Simulation summary

Task: estimate the PBEsol on HSE06 geometries result for a pair made of a vacancy on the aluminum sublattice and silicon at the aluminum position in wurtzite AlN (P6_3mc) (charge 0, spin 1, about C1 symmetry, nucleus: Al with 4 N at 1.87 to 1.89 Å, 1.89 Å from the atom with the most spin).
Answer: ²⁷Al nuclear quadrupole coupling constant (NQCC) 3.25 MHz and Voronoi spin population of the atom 0.005 electrons